Simulation summary

According to LAK on r2SCAN geometries, an O atom (bonded to 3 Ga; 3.19 Å from the defect) (the higher in coupling of 2 such) at interstitial H (charge -1; as a hydroxyl; nearest metals Ga at 2.4 Å, Ga at 2.5 Å, Ga at 2.6 Å, Ga at 2.6 Å and Ga at 2.9 Å) in amorphous form of Ga2O3 (remark: such values missed their lab check; a learned potential made the glass; metals trap two of the electrons; includes a lasting rearrangement of the glass) has a ¹⁷O QCC (C_Q) of 3.62 MHz. According to r2SCAN, Rh interstitial in a-Nb2O5 (charge state +3, averaged over cells) (remark: a learned potential made the glass) has a Bader charge of rhodium (Rh) at the saddle point of the diffusion hop of 1.24 e, a M_tot (migration transition state) of 0.0 Bohr magnetons, a shortest interatomic distance to Rh at the migration transition state of 1.94 Å and a strain energy of the glass at the transition state of migration of 5.04 eV. According to r2SCAN, one impact of a neutral 25 eV Ar atom on α-cristobalite SiO2(101) bearing 4.9 single silanols per nm² plus 2.5 added HCl per nm² (incident along the normal, on a line that passes 1.64 Å from O 0.3 Å below the top and 1.97 Å from H at the top, slab at 0 K) (remark: not checked against measurements; a longer run might end differently; one trajectory, not a mean) has a permanent energy change of the relaxed substrate and any sputtered or scattered species at rest, referenced to the unbombarded substrate and free projectile of 1.09 eV. According to r2SCAN+rVV10 on rev-vdW-DF2 geometries, an ordered monolayer of the phosphonic acid C4H11O3P (R-PO(OH)2 → RPO3* + H2, R = butyl) on bare Ta(110) (remark: this kind of calculation missed its lab check) has a grafting density giving the lowest per-molecule energy (of 3.72, 4.35 and 5.21) of 3.72 molecules/nm². According to rev-vdW-DF2//r2SCAN+rVV10, AlMe2(OiPr) adsorbed on fluorinated bixbyite In2O3(111), with 3.4 bridging F per nm² (coverage 0.56 per nm², reacted: split into AlC4H10O (on F, In and O) and CH3 (on O), 1 Al-C bond opened) (remark: not checked against measurements; electrons probably enter the slab's conduction band, so it's sensitive to the cell and method; counts from the monomer, though the vapour can be largely dimers; other products may be lower) has a reaction energy for chemisorption from the gas, with reaction at the surface (negative = exothermic) of -3.48 eV. According to HSE06-D3(BJ)//r2SCAN+rVV10, the etch step (*Si)SiI3 + I2(g) → *SiI + SiI4(g) (I2 breaking the last Si-Si back bond; once the site has reacted with 2 HI) on Si(111), with one H on each top Si atom (1.15 nm² cell) (remark: not checked against measurements) has a binding energy of the reactant to the surface (negative if bound) of -0.71 eV. According to ωB97M-V/SMD//B3LYP-D4, the NH3-aided aqueous reaction of water with the SiGe model cluster Ge(SiH3)2(OH)-SiH3 that breaks the Ge–Si bond (3 additional explicit H₂O, etchant at 1 mol L⁻¹, associative reaction path) (remark: this method missed its lab check; ωB97M-V's barriers for Ge and SiGe are far above those from measured etch rates) has a Gibbs free energy barrier at 25 °C (largest rise from the reactants or any preceding minimum) of 126.1 kJ/mol, a log₁₀(k_TST/s⁻¹) per bond (25 °C, [etchant] = 1 M) of -9.3 and a log k2 (Eyring, per bond, k2 in M⁻¹ s⁻¹, 25 °C, infinite dilution) of -9.3. According to HSE06 on r2SCAN geometries, a Ga atom (bonded to 4 O; to 5 O without the defect; 2.32 Å from the defect) at an O vacancy with one H 2.4 Å away (charge -1; as H on metal; the missing O was bonded to 1 In, 1 Ga and 2 Zn; the metals nearest to the vacant site are In at 1.7 Å, In at 1.9 Å, Ga at 2.5 Å, In at 2.5 Å and In at 3.4 Å) in a-InGaZnO (In:Ga:Zn = 3:2:1) (remark: such values missed their lab check; a learned potential made the glass; it may ionize in a larger cell; metals trap two of the electrons, and in HSE06 such forms are almost never as stable as charge +1) has a quadrupole interaction constant C_Q of the ⁷¹Ga nucleus of -22.9 MHz. According to r2SCAN, an O atom (bonded to 2 In and 1 Zn; 3.46 Å from the defect) at an O vacancy holding two H (charge +2; as one H on metal and a hydroxyl; the missing O was bonded to 3 In and 1 Zn; nearest metals Zn at 1.7 Å, In at 2.0 Å, In at 2.6 Å, In at 3.0 Å and In at 3.6 Å) in a-InZnO (In:Zn = 1:3) (remark: not checked against measurements; a learned potential made the glass; without the cell's charged background, about 0.2 eV higher per unit of positive charge; with the core hole its sign may differ) has an initial-state chemical shift of the O 1s binding energy from its mean in the defect-free film of -0.31 eV and an initial-state oxygen 1s core-electron binding energy minus that of the same atom without the defect of -0.03 eV. At the r2SCAN level, K diffusion by exchange with a vacancy in cubic CoSi2 (cobalt disilicide) in Fm-3m (Si-site substitutional–vacancy pair, vacancy also on the Si site) shows a Bader charge on K in the most stable configuration of 0.68 e, a m_K, lowest-energy state of 0 Bohr magnetons, a defect relaxation volume in the ground state of 6.3 Å³, a d_min(K-Si) in the lowest-energy configuration of 3.09 Å and a d_min(K-Co) in the lowest-energy configuration of 3.19 Å. According to r2SCAN, interstitial O in amorphous In-Ga-Zn oxide (In:Ga:Zn = 3:1:2) (at a site where it rests at charge 0 as a peroxide ion, with O bonded to Zn at 1.93 Å, In at 2.44 Å, and O bonded to In at 2.27 Å, In at 2.31 Å, In at 2.32 Å, Fermi level at the conduction band minimum, against ½O2) (remark: a learned potential made the glass; not checked against measurements, and a related check on crystals missed; one site in one model) has a defect formation energy, q = 0 of 0.90 eV. At the RPBE on r2SCAN geometries level, beryllium impurity atoms dissolved in orthorhombic MoN (molybdenum mononitride) in Pnma (chemical potentials bounded by the elemental phases or spontaneous vacancy formation, competing compounds not considered) (remark: not checked against measurements; the perfect host can distort, which makes this less sure; this route is in doubt) shows an equilibrium activation energy for diffusion by the interstitial mechanism, relative to its most stable site (Mo-rich limit) of 4.54 eV and an equilibrium activation energy for diffusion by the interstitial mechanism, relative to its most stable site (N-rich limit) of 4.98 eV. At the binary-encounter-Bethe (BEB) theory on G0W0 levels//ωB97X-D3(BJ) level, gaseous Mg(EtCp) (name: (ethylcyclopentadienyl)magnesium) (remark: not checked against measurements) shows an electron energy at the peak of the ionisation cross section of 65 eV. According to HSE06 ΔSCF on r2SCAN geometries, an O atom (neighbours Ga at 1.84 Å (which has 4 O), In at 2.10 Å (5 O), In at 2.18 Å (6 O)) in a-InGaZnO (In:Ga:Zn = 2:3:1) (pristine structure from quench run 8) (remark: not checked against measurements; a learned potential made the glass) has an O 1s core-level binding energy shift relative to the O average in the defect-free film of -0.49 eV. At the rev-vdW-DF2 level, an ordered monolayer of the carboxylic acid C7H6O2 (R-COOH → RCOO* + ½ H2, R = phenyl) on bare WC(0001), ending in W (grafting density 3.9 molecules/nm², 2 per simulation cell) (remark: not checked against measurements) shows a work function Φ of the uncoated substrate of 5.12 eV. According to RPBE, cubic CeO2 (ceric oxide) in Fm-3m (fluorite phase, (001)[100] shear deformation with the remaining strain components free to relax) has a shear stress based on instantaneous area at a shear strain γ of 1.4% of 0.56 GPa, a shear stress based on instantaneous area at a shear strain γ of 3.5% of 1.41 GPa, a shear stress based on instantaneous area at a shear strain γ of 7% of 2.80 GPa, a shear stress based on instantaneous area at a shear strain γ of 10.5% of 4.18 GPa, a shear stress based on instantaneous area at a shear strain γ of 14% of 5.51 GPa and a shear stress based on instantaneous area at a shear strain γ of 17.5% of 6.77 GPa. According to r2SCAN ΔSCF on r2SCAN+rVV10 geometries, a Cl atom (in Cl3Si; bonded to Si, and to Ti of the surface; one of 4 alike) of the adsorbed product of the step Si2Cl6 → SiCl3* + SiCl3* (SiCl3 = trichlorosilyl) on bare (100) face of TiN (areal coverage of 0.86 per square nanometer) (remark: its lab check passed, but had no case like this; the product may have lower forms) has a BE(Cl 2p3/2) relative to the Fermi edge with single-line experimental calibration of 199.93 eV. At the transition-state theory on r2SCAN+rVV10 with PBEsol's prefactor level, one adsorbed titanium atom at a step with a triangular microfacet (B type) on the (0001) surface of hafnium (remark: this method missed its lab check on barriers; functionals disagree on its spin; the slab's magnetism may be an artefact) shows a rate constant k(25 °C) per path for hops along the step's lower edge of 7.3e+10 s⁻¹. According to HSE06 ΔSCF, a Ge atom (bonded to 3 Si at 2.40 to 2.49 Å; 2.1 Å from the defect's centre; 7.8 Å into the Si0.5Ge0.5 from the other interface) at a Si vacancy (charge -1; spin moment 1 μB; 7.7 Å into the Si0.5Ge0.5 from the interface) in a stack of pseudomorphic Si0.5Ge0.5 layer on the Si(001) substrate (remark: atoms' shifts narrowly missed their lab check; one small model of the interface; the mean of any spin-split line) has a Ge 2p CLS vs. the same atom with the defect absent of -0.84 eV. According to G0W0@ωB97X-D3(BJ)//ωB97X-D3(BJ), gaseous Ir(CO)(NO) (name: carbonyl(nitrosyl)iridium) (remark: not checked against measurements) has an ionization energy of occupied level 7, counted from the highest, degenerate levels grouped of 16.9 eV, an ionization energy of occupied level 8, counted from the highest, degenerate levels grouped of 16.9 eV, an ionization energy of occupied level 9, counted from the highest, degenerate levels grouped of 18.0 eV, an ionization energy of occupied level 10, counted from the highest, degenerate levels grouped of 19.1 eV, an ionization energy of occupied level 11, counted from the highest, degenerate levels grouped of 23.0 eV and an ionization energy of occupied level 12, counted from the highest, degenerate levels grouped of 34.6 eV. At the DD-PBE0 on HSE06 geometries level, Mg replacing Si adjacent to Si on the N site in β-trisilicon tetranitride (charge -2, spin 1/2, on the N site with 3 Si at a mean 1.74 Å, about Cs symmetry, nucleus: Mg with 4 N at 1.89 to 2.29 Å and 1 Si at 2.46 Å, part of the defect, 2.46 Å from the atom with the most spin) shows a ²⁵Mg quadrupolar coupling constant CQ of 21.3 MHz and an integrated spin magnetization in the atom's Voronoi volume of 0.108 electrons. At the RPBE//rev-vdW-DF2 level, the reaction Zr(CH3O)(MeCp)2(CH3)(g) + 25/6 Al(CH3CH(CH2)CH3)3(g) → ZrAl3(s) + 7/6 Al(MeCp)(g) + cyclo[C(CH2)CHCHCHCH](g) + 25/4 CH3CH(CH3)CH3(g) + 25/4 CH3C(CH2)CH3(g) + CO(g) + 35/12 H2(g) (remark: this method missed its lab check, putting depositions too far uphill) shows an electronic energy change of the reaction, ΔE of 2.47 eV, a ΔG_rxn (200 °C, each gas at 1 bar) of -7.87 eV, a ΔG_rxn (300 °C, each gas at 1 bar) of -9.80 eV and a ΔG_rxn (400 °C, each gas at 1 bar) of -11.71 eV. At the r2SCAN level, AlAs in F-43m (under a constant hydrostatic pressure of 4 GPa, in tension along [111], other stresses relaxed, stress and strain counted from the hydrostatic state) shows a true stress σ at a tensile strain of 1% of 1.49 GPa, a true stress σ at a tensile strain of 2.5% of 3.72 GPa, a true stress σ at a tensile strain of 5% of 7.32 GPa, a true stress σ at a tensile strain of 7.5% of 10.7 GPa, a true stress σ at a tensile strain of 10% of 13.8 GPa and a true stress σ at a tensile strain of 12.5% of 16.4 GPa. According to r2SCAN, a Zn atom (bonded to 4 O; 3.44 Å from the defect) at an O vacancy with one H 2.6 Å away (charge -1; as H on metal; the missing O was bonded to 4 Zn; the metals nearest to the vacant site are Zn at 1.5 Å, Zn at 1.6 Å, Zn at 1.8 Å, Zn at 2.1 Å and Zn at 3.5 Å) in a-GaZnO (Ga:Zn = 1:2) (remark: not checked against measurements; a learned potential made the glass; metals trap two of the electrons, and in HSE06 such forms are almost never as stable as charge +1; without the cell's charged background, about 0.2 eV higher per unit of positive charge; with the core hole its sign may differ) has an initial-state chemical shift of the Zn 1s binding energy from its mean in the defect-free film of 0.16 eV and an initial-state zinc 1s core-electron binding energy minus that of the same atom without the defect of -0.10 eV.